Sc5Zr3N8 [R-3m], neutral N vacancy
functional: r2SCAN
total magnetic moment change ΔM upon vacancy formation: 0.00 Bohr magnetons

Dy3 Hf1 N4 [Cmmm], neutral vacancy on the N sublattice (V_N)
functional: r2SCAN
remark: 4f moments left out
total magnetic moment change ΔM upon vacancy formation: 0.00 Bohr magnetons

N8 Ta1 Ti4 Zr1 [Amm2], neutral vacancy on the N sublattice (V_N)
functional: r2SCAN
total magnetic moment change ΔM upon vacancy formation: 0.00 Bohr magnetons

Cu3 La1 O12 Ru4 [Im3̄], neutral vacancy on the O sublattice (V_O)
functional: r2SCAN
total magnetic moment change ΔM upon vacancy formation: 0.02 Bohr magnetons

calcite-type VBO3 [R-3c], neutral V vacancy
functional: r2SCAN+U
total magnetic moment change ΔM upon vacancy formation: -5 Bohr magnetons

Cd2 Nb2 O7 [Fd3̄m], neutral vacancy on the Cd sublattice (V_Cd)
functional: r2SCAN
total magnetic moment change ΔM upon vacancy formation: 2 Bohr magnetons

In1 Mn2 Pd4 Sb1 [R3̄m], neutral vacancy on the In sublattice (V_In)
functional: r2SCAN
total magnetic moment change ΔM upon vacancy formation: 0.32 Bohr magnetons

triclinic CuWO₄, neutral vacancy on the O sublattice (V_O)
functional: r2SCAN
total magnetic moment change ΔM upon vacancy formation: 1.33 Bohr magnetons

rutile GeO2 [P42/mnm], neutral O vacancy
functional: r2SCAN
total magnetic moment change ΔM upon vacancy formation: 0.00 Bohr magnetons

Hf1 Pt2 Si1 [Cmcm], neutral vacancy on the Hf sublattice (V_Hf)
functional: PBEsol
total magnetic moment change ΔM upon vacancy formation: 0.00 Bohr magnetons

Ga1 La3 O6 [Cmc2₁], neutral vacancy on the La sublattice (V_La)
functional: r2SCAN
total magnetic moment change ΔM upon vacancy formation: 1 Bohr magnetons

Cu1 Pt1 Tb2 [Pmc2₁], neutral vacancy on the Cu sublattice (V_Cu)
functional: r2SCAN
remark: 4f moments left out
total magnetic moment change ΔM upon vacancy formation: 0.00 Bohr magnetons

Bi1 Na1 Se2 [R3̄m], neutral vacancy on the Se sublattice (V_Se)
functional: r2SCANh
total magnetic moment change ΔM upon vacancy formation: 0.00 Bohr magnetons

In2 Pt1 Sr1 [Cmcm], neutral vacancy on the In sublattice (V_In)
functional: r2SCAN
total magnetic moment change ΔM upon vacancy formation: 0.00 Bohr magnetons

Cd4SiS6 [Cc], neutral S vacancy
functional: r2SCAN
total magnetic moment change ΔM upon vacancy formation: 0.00 Bohr magnetons

Sc2TiN3 [P-3m1], neutral N vacancy
functional: r2SCAN
total magnetic moment change ΔM upon vacancy formation: 0.00 Bohr magnetons

Ga2 Mg1 N4 Si1 [Pmn2₁], neutral vacancy on the N sublattice (V_N)
functional: r2SCAN
total magnetic moment change ΔM upon vacancy formation: 1 Bohr magnetons

Dy1 Fe1 O3 [Pnma], neutral vacancy on the O sublattice (V_O)
functional: r2SCAN+U
remark: 4f moments left out
total magnetic moment change ΔM upon vacancy formation: 0.00 Bohr magnetons

Ba2 O5 Sc2 [Pbam], neutral vacancy on the Sc sublattice (V_Sc)
functional: r2SCAN
total magnetic moment change ΔM upon vacancy formation: 1 Bohr magnetons

Al7 Bi4 Cr1 O18 [P2], neutral vacancy on the O sublattice (V_O)
functional: r2SCAN
total magnetic moment change ΔM upon vacancy formation: 0.00 Bohr magnetons

ZnSiSb2 [I-42d], neutral Zn vacancy
functional: r2SCAN
total magnetic moment change ΔM upon vacancy formation: 0.00 Bohr magnetons

alpha-Zn2V2O7 [C2/c], neutral O vacancy
functional: r2SCANh
total magnetic moment change ΔM upon vacancy formation: 0.00 Bohr magnetons

ordered Hg₀.₈Cd₀.₂Te₀.₂Se₀.₈ [I4̄m2], neutral vacancy on the Te sublattice (V_Te)
functional: r2SCAN+rVV10
total magnetic moment change ΔM upon vacancy formation: 0.00 Bohr magnetons

Ag3 Ca2 Zn1 [Cm], neutral vacancy on the Ca sublattice (V_Ca)
functional: r2SCAN
total magnetic moment change ΔM upon vacancy formation: 0.00 Bohr magnetons

Zn2GeS4 [I-4], neutral S vacancy
functional: r2SCAN
total magnetic moment change ΔM upon vacancy formation: 0.00 Bohr magnetons

LiMg2Ag2 [Cmcm], neutral Mg vacancy
functional: r2SCAN
total magnetic moment change ΔM upon vacancy formation: 0.00 Bohr magnetons

Ca1 Fe1 La1 Ni1 O6 [Pc], neutral vacancy on the O sublattice (V_O)
functional: r2SCAN
total magnetic moment change ΔM upon vacancy formation: 2 Bohr magnetons

Ag1 F4 Li1 O4 V2 [P2/c], neutral vacancy on the O sublattice (v_O)
functional: r2SCAN+rVV10
total magnetic moment change ΔM upon vacancy formation: 2 Bohr magnetons

Nb1 O4 Ru1 [I4₁md], neutral vacancy on the O sublattice (V_O)
functional: r2SCAN
total magnetic moment change ΔM upon vacancy formation: 0.01 Bohr magnetons

olivine MgNiSiO₄, neutral vacancy on the O sublattice (V_O)
functional: r2SCAN+U
total magnetic moment change ΔM upon vacancy formation: 0.00 Bohr magnetons

In1 N3 Zr4 [P6₃/mmc], neutral vacancy on the In sublattice (V_In)
functional: r2SCAN
total magnetic moment change ΔM upon vacancy formation: 1.09 Bohr magnetons

Ca4 Hf1 N4 [P1̄], neutral vacancy on the Ca sublattice (V_Ca)
functional: r2SCAN
remark: unsure
total magnetic moment change ΔM upon vacancy formation: 0.00 Bohr magnetons